DFT results

(110) surface of tungsten with one adatom, reaction W* + 4 CO(g) → W(CO)4(g) at the added W atom (originally bonded to 4 W), 1.77 nm² slab cell; r²SCAN+rVV10 (remark: not checked against measurements); overall ΔE per removed atom -1.99 eV
elementary step RuF5* → RuF4* + F* on the F-precovered (11.2 per nm²) Al-terminated RuAl(100) surface, slab cell with a surface area of 1.07 nm²; harmonic transition-state theory on rev-vdW-DF2 (remark: this method missed its lab check on clean surfaces' barriers; the surface itself rearranges; the layer rearranges into a higher form than its reference, and a lower one may exist); lg(k_fwd/s⁻¹) at 200 °C 5.7; lg(k_fwd/s⁻¹) at 300 °C 7.0; lg(k_fwd/s⁻¹) at 400 °C 7.9; log10(k_rev/s⁻¹) at 300 °C, per site at unit coverages -4.1
monoclinic gallium oxide, S_{O} center, charge +1, spin 1/2, on the O site with 3 Ga at a mean 1.91 Å, about C1 symmetry, nucleus: Ga with 3 O at 1.80 to 1.83 Å and 1 S at 2.22 Å, 2.22 Å from the atom with the most spin; HSE06 hybrid DFT (remark: this charge is never the stable one; the isotropic part lacks core polarization); gallium-69 contact hyperfine constant -41.9 MHz; ⁶⁹Ga anisotropic hyperfine parameter b (A∥ = a + 2b) -1.41 MHz
cubic diamond (carbon), Si_{C}–B_{C}, charge 0, spin 1/2, about C3v symmetry, nucleus: C with 3 C at 1.52 to 1.53 Å and 1 Si at 1.73 Å, 2.9 Å from the atom with the most spin, mean of 3 alike; r²SCAN on HSE06 geometries; atomic spin population (Voronoi partitioning) 0.022 electrons
clean Si(100) p(2×2) with buckled dimers, reaction AlMe2* → AlMe* + Me* (further dissociation; following AlMe3 → AlMe2* + Me*; the grafted Al is bonded to two Si of the surface), A_cell = 1.18 nm²; RPBE//r²SCAN+rVV10 (remark: not checked against measurements); energy barrier 0.64 eV; ΔE‡_rev 1.29 eV
magnesium oxide, H_{i}–Ga_{Mg}, charge +1, spin 1/2, about C4v symmetry, nucleus: O with 1 Ga at 1.85 Å and 5 Mg at 2.11 to 2.17 Å, 3.55 Å from the atom with the most spin; HSE06 hybrid DFT (remark: this charge is never the stable one); ¹⁷O HFC principal value A_ii (lowest in magnitude) -4.67 MHz; ¹⁷O A-tensor eigenvalue of intermediate magnitude -4.67 MHz; oxygen-17 hyperfine interaction tensor eigenvalue farthest from zero -8.83 MHz; core-polarisation term of the isotropic ¹⁷O HFCC 0.49 MHz
SiO2 (amorphous, surface OH: 4.1 nm⁻²), band of the Si-O stretch of O bonded to Hf and Si (one mode per cell) at the reacting site after the step O-H* + O-Hf(OMe)3* → (O)2Hf(OMe)2* + MeOH (earlier: Hf(OMe)4 monomer binds at O-H and loses OMe as MeOH), 1.5 nm² per periodic cell; r²SCAN+rVV10 (remark: such values missed their lab check in r2SCAN+rVV10; one small patch, and a learned potential made the glass; the product may have lower forms); harm. freq. 1035 cm-1; harmonic wavenumber with deuterium substituted for hydrogen 1037 cm-1
product complex of the gas-phase ligand exchange Hf(N(CH3)2)3Cp + AlH3 → HfH(N(CH3)2)2Cp + AlH2(N(CH3)2), spin-zero state; r²SCAN-D4//ωB97X-D3(BJ) (remark: not checked against measurements); enthalpy relative to the separated reactants at 298 K -164.8 kJ/mol